Computed values

At the r2SCAN+rVV10 level, P63/mcm Hf5Si3(10-10) on P41212 MgAs4(100) (remark: this method failed a lab check: work of separation) shows a work of separation (WoS) of 2.32 J m⁻².

According to r2SCAN+rVV10, P4mm PbTiO3(100) on F-43m ZnSe(110) has a work of separation (WoS) of 0.55 J m⁻², a shortest interatomic distance across the interface of 2.00 Å and an interface dipole Δ of -0.50 eV.

According to r2SCAN+rVV10, P42/mnm SnO2(100) on Pnma Zr3N4(101) has a work of separation (WoS) of 2.07 J m⁻², a shortest interatomic distance across the interface of 1.98 Å and an interface dipole Δ of 1.83 eV.

According to a dielectric-dependent hybrid+SOC, CaZrO3/K0.5Ag0.5TaO3 on KTaO3(001) (remark: this method failed a lab check: barrier for electrons) has a conduction-band edge of K₀.₅Ag₀.₅TaO₃ above that of CaZrO₃ of -2.017 eV.

According to r2SCAN with HSE06 band edges, TaIr3 on InAlAs2(110) (remark: this method failed its lab check) has an n-type SBH of 0.48 eV and a p-type SBH of 0.88 eV.

At the r2SCAN+rVV10 level, tetragonal MoO₂(100) on top of cubic RbF(100) shows a shortest interatomic distance across the interface of 2.92 Å and an interface dipole Δ of 0.33 eV.

At the HSE06+SOC level, Al0.1875Ga0.8125N/In0.1875Al0.5Ga0.3125N on GaN(0001) shows a conduction-band edge of In₀.₁₈₇₅Al₀.₅Ga₀.₃₁₂₅N above that of Al₀.₁₈₇₅Ga₀.₈₁₂₅N of -0.186 eV, a theoretical energy gap of Al₀.₁₈₇₅Ga₀.₈₁₂₅N of 3.572 eV and a theoretical energy gap of In₀.₁₈₇₅Al₀.₅Ga₀.₃₁₂₅N of 3.369 eV.

At the r2SCAN+rVV10 with HSE06 band edges level, the Zn(0001)/1L-SnO junction (remark: this method failed a lab check: a barrier's change between two contacts, against spectra) shows an n-type SBH of 1.574 eV and a p-type SBH of 2.415 eV.

According to r2SCAN with HSE06 band edges, CoSi in contact with GaN(0001) (remark: this method failed its lab check) has an n-type SBH of 0.69 eV and a p-type SBH of 2.47 eV.

At the DFT-HSE06 level, Ga substituting for Si at the TiN(001)/Si(001) interface (impurity sheet density 1.35×10¹⁴ cm⁻²) (remark: an idealized interface; the same calculation in r2SCAN failed its lab check) shows an energy with respect to the main interfacial site when replacing Si in the silicon interior of 1.45 eV, a solute energy relative to the main interface site (Si site, third atomic layer on the Si side) of 0.80 eV and a substitutional impurity energy in the first atomic plane of silicon, referenced to the principal interfacial site of 0.00 eV.

At the r2SCAN+rVV10 level, P63/mmc NiAs(10-10) on Fm-3m Ag(111) shows a work of separation (WoS) of 1.71 J m⁻², a shortest interatomic distance across the interface of 2.56 Å and a contact potential difference Φ(NiAs) − Φ(Ag) of 0.48 eV.

According to r2SCAN+rVV10, Pmc21 AlGaN2(010) [wurtzite (10-10)] on P63/mmc MoTe2(0001) has a work of separation (WoS) of 0.48 J m⁻², a shortest interatomic distance across the interface of 3.35 Å and an interface dipole Δ of 0.19 eV.